Calculated properties

HSE06 hybrid DFT gives NiIr2 (space group Pnma) a calculated VBM–CBM gap of 0.00 eV.

r2SCAN meta-GGA predicts that orthorhombic LiThSb2 (space group No. 57) has a √⟨v_F²⟩ of 5.66 10⁵ m/s, a plasma frequency for light polarized along a of 0.94 eV, a b-axis plasma frequency of 1.11 eV, a c-axis plasma frequency of 5.20 eV and an ωp,max/ωp,mid (r2SCAN) of 4.7.